Calculated properties

Q: What does LDA give for neutral Cᵢ in tetragonal Ta₃S₂ (No. 139) (cell size N_atoms = 25)?
A: The mean density of states in a window of roughly ±0.4 eV centred on EF is 0.472 states/eV per atom.